Q: What does r²SCAN+D4 give for trigonal rubidium strontium thallium chloride (RbSrTlCl₆) (P312)?
A: The formation energy is -1.88 eV per atom.

Task: estimate the r2SCAN result for MgZn3S2Te2 (R3m).
Answer: calculated Eg 0.98 eV

Q: What does Stillinger-Weber (force field) give for trigonal cadmium mercury zinc telluride (CdHgZn₆Te₈) (P3m1)?
A: The elastic constant C44 is 16.68 GPa, the Hill-averaged Poisson ratio is 0.326, the polycrystalline longitudinal elastic wave velocity vl is 3.548 km/s, the S-wave velocity of the polycrystalline material is 1.802 km/s and the elastic-constant Debye temperature TD is 194.3 K.

Task: estimate the BLYP result for tetragonal niobium vanadium fluoride (NbVF₆) (I4/mmm).
Answer: volume 16.9 Å³/atom

Task: estimate the LAK result for cubic yttrium scandium oxide (Y₃ScO) (Pm3̄m).
Answer: average DOS within approximately ±0.4 eV of the Fermi level 1.230 states/eV per atom

Q: What does r2SCAN give for corundum-type divanadium trioxide (+2.4% uniaxial strain along [0001], other dimensions held)?
A: The wavenumber of the lowest-lying optical phonon at the Brillouin zone centre (negative if imaginary) is 185.2 cm-1.

Q: What does r²SCAN+D3(BJ)-ATM give for tetragonal intermetallic TiZrSn₂Bi₂ (P4mm)?
A: The formation energy is -0.30 eV per atom.

Q: What does PET-OMAD-S (machine-learned potential) give for rhombohedral Cd₃HgS₃Te (R3m)?
A: The formation energy is -0.44 eV per atom.

Task: estimate the GFN1-xTB (tight binding) result for Ga2Al4P5As (P3m1).
Answer: volume 21.8 Å³/atom

Task: estimate the r2SCAN result for cubic intermetallic Hf₂RuAu (Fm3̄m).
Answer: calculated Eg 0.00 eV

Task: estimate the HSE06 result for Hf3AgGa2 (P4/mmm).
Answer: wavenumber of the lowest-lying optical phonon at the Brillouin zone centre (negative if imaginary) 63.99 cm-1

Q: What does HSEsol+SOC give for RhAl (P4mm)?
A: The calculated Eg is 0.00 eV.

Task: estimate the r2SCAN result for cubic intermetallic ScAuCo₄ (F4̄3m).
Answer: calculated Eg 0.00 eV

Q: What does PBEsol give for orthorhombic barium copper sulfide (Ba₂CuS₃) (Immm)?
A: The elastic-constant Debye temperature TD is 271.6 K.

Task: estimate the r²SCAN+SOC result for Sr2Au2ZnSi5 (Amm2) (+0.5% uniaxial strain along [100]).
Answer: volume 19.7 Å³/atom

Task: estimate the PBEsol result for orthorhombic barium aluminum gallium selenide (BaAlGaSe₄) (Ama2) (-3% uniaxial strain along [001]).
Answer: wavenumber of the lowest-lying optical phonon at the Brillouin zone centre (negative if imaginary) 28.54 cm-1, mean high-frequency relative permittivity 5.943 and direction-averaged n(0) 2.438